Computed values

Crystal  Symmetry  System  Functional  Result  lab value
SrCaMgAl7  P-4m2  -  PET-OMat-S (machine-learned potential)  lowest optical phonon at the zone centre (negative if imaginary) 28.72 cm⁻¹  -
CdS  R3m, rhombohedral  under uniaxial strain of -1.5% in the [1-100] direction  PBEsol  electron effective mass 0.12 m_e  unstrained CdS (P63mc): electron mass = 0.21 m_e (average weighted mass)
Cu2BeGeS4  I-4, tetragonal  -  HSE12s  calculated smallest direct gap 2.749 eV; median energy of the optical transitions 7.098 eV  -
Zr6CuBi2  P-62m  -  PBEsol  density of states within about 0.2 eV of the Fermi level 0.825 states/eV per atom  -
AuV  P4/mmm, tetragonal  -  PET-OMat-S (machine-learned potential)  elastic constant C44 95.39 GPa; Poisson's ratio (Hill average) 0.333; longitudinal speed of sound in a polycrystal 4.111 km/s; transverse speed of sound in a polycrystal 2.059 km/s; elastic Debye temperature 274.8 K  -
TaK3SeTe3  Cm, monoclinic  Cm-type order, 50% pairs of dissimilar atoms  SevenNet-0 (machine-learned potential)  energy relative to the R3m order -0.066 meV/atom  -
AgPS  Pnma, orthorhombic  -  PBEsol  volume 20 Å³/atom  -
SnCa2GeO6  I4/m, tetragonal  -  r²SCAN  electron effective mass 0.34 m_e  -